Simulation summary

According to HSE06, the (11-20) face of BAlP<sub>2</sub> (space group No. 160) (slab thickness = 5.3 Å) has an electron affinity (EA) of 3.73 eV. At the vdW-DF-C09 level, Ge3SiC (space group R3m) shows a calculated highest occupied to lowest unoccupied eigenvalue gap of 0.111 eV. According to GGA-PBEsol, GdSb (space group Fm-3m) has a density of states within about 0.4 eV of the Fermi energy of 0.333 states/eV per atom, a spin polarization near the Fermi level of -41.54 % and a largest atomic spin magnetic moment of 6.952 μ_B. According to MACE-MPA-0+D3(BJ) (machine-learned potential), GeHfO<sub>4</sub> (space group No. 186) has a heat of formation of -2.57 eV/atom.